Simulation summary

RPBE//r2SCAN+rVV10 run on Si₀.₅Ge₀.₅(100)-(2×1) slab whose dimer atoms each carry one H, reaction Si-H* + SiH2(NEt2)2 → Si-SiH2(NEt2)* + HNEt2 (ligand exchange on a hydrogen-ended surface), 1.22 nm² cell (remark: not checked against measurements; a higher saddle may lie on the way; a lower path may exist; one random arrangement of the alloy; the by-product is still bonded; the saddle covers only part of the step) finished: E_a,rev (from adsorbed products) = 0.28 eV
r2SCAN+rVV10 run on bare TiN(100) surface, reaction MgCp2 → Mg(C5H5)* + C5H5* (dissociative adsorption), 1.16 nm² cell (remark: this method missed its lab check on barriers; a higher saddle may lie on the way; a lower path may exist; a structure isn't fully relaxed; the saddle covers only a later part of the step; the saddle covers only part of the step; the saddle may be that of another motion) finished: energy barrier of the reverse step = 0.45 eV
DFT-HSE06 run on a Si dangling bond (backed by three O) near the interface of SiO2 on Si(001), 3.1 Å into the amorphous SiO2 from interface 1, total charge 0, reaction: Si• + H2O → Si-OH + H (remark: one path at one site in one model; the bonds that change differ from those named; the released atom ends up bonded, not free; not checked against measurements) finished: E_TS − E_FS = 1.66 eV
LC-ωPBE run on Ge3≡Ge• dangling bond near the Al₂O₃/Ge(001) interface, 0.7 Å into the Ge from interface 1, the upper (001) face of Ge against Al2O3, total charge 0, reaction: among the atoms of Ge• + HCl, a step that breaks Ge-Ge, O-H and O-Al and forms Ge-H and Ge-Cl (remark: one path at one site in one model; a more direct path may be much lower; not checked against measurements) finished: E_TS − E_FS = 0.70 eV